r²SCAN+rVV10 gives BaGaAlTe4 in P4/nbm an in-plane (ab) hole effective mass of 0.79 m_0 and a hole eff. mass (c direction) of 0.83 m_0. r²SCAN+rVV10 gives Br8CaK3Rb3 in R-3m a rubidium electric field gradient (V_zz) of -2.35 ×10²¹ V/m², an EFG asymmetry parameter η at the Rb site of 0.79, a magnitude of the Rb quadrupole coupling constant of 7.59 MHz, a Rb NQR frequency ν_NQR (highest line) of 4.17 MHz, a potassium electric field gradient (V_zz) of 0.82 ×10²¹ V/m² and an EFG asymmetry parameter η at the K site of 0.53.